compound  space group  system  theory  calculated E_gap [eV]
In2PAs  R3m  (11-20) surface, 10.6 Å film  PBEsol+D3  0.94
WMoSi4  C2/m  (100) surface, 7.9 Å film  optB88-vdW  0.00